Computed values

Formula & Case & Method & Remark & Binding energy against the free atom (positive if bound) [eV] \\
\hline
a single Nb adatom on Ru(0001), with a full layer of H in fcc hollows & unreacted with the surface & DFT-PBEsol & the same calculation in r2SCAN+rVV10 missed its lab check; rests on an intact structure that is metastable against reacting with the surface; the program warned about an electronic state & 6.10 \\
single Ni adatom on 4H-SiC(0001), with one H on each top Si atom & including reactions with the surface & r2SCAN+rVV10 & this method missed its lab check; it reacts with the surface, and a lower structure may well be missing & 2.87 \\
single Sb adatom on β-Si3N4(10-10) with 4.5 NH2 and 4.5 NH per nm² & non-reacted adsorption configuration & HSE06+D3(BJ)//r2SCAN+rVV10 & the same calculation in r2SCAN+rVV10 missed its lab check & 0.59 \\